amorphous InGaZnO₄, O atom (of a hydroxyl; neighbours Ga at 1.95 Å (which has 4 O), In at 2.31 Å (5 O), In at 2.37 Å (5 O); H at 0.983 Å; 0.98 Å from the defect) at interstitial H (charge +1; as a hydroxyl; nearest metals Ga at 2.4 Å, Ga at 2.6 Å, In at 2.7 Å, In at 2.8 Å and In at 2.8 Å), broadening = 1 eV, energy calibrated to expt. ZnO peak by r2SCAN with a full core hole (remark: not checked against measurements; a learned potential made the glass) → absolute height of the 1st of 2 peaks in the oxygen K-edge absorption spectrum 1.36 Mb, σ_peak (O K-edge, 2nd of 2 peaks) 0.38 Mb
amorphous 1:3:2 indium-gallium-zinc oxide, O atom (of a hydroxyl; neighbours Ga at 1.86 Å (which has 4 O), In at 2.13 Å (5 O); H at 0.973 Å; 0.97 Å from the defect) at interstitial H (charge +1; as a hydroxyl; nearest metals Ga at 2.3 Å, Zn at 2.7 Å, In at 2.7 Å, Ga at 2.9 Å and In at 2.9 Å), broadening = 1 eV, energy calibrated to expt. ZnO peak by r2SCAN with a full core hole (remark: not checked against measurements; a learned potential made the glass) → O K-edge XAS cross section at the maximum of the sole peak 1.96 Mb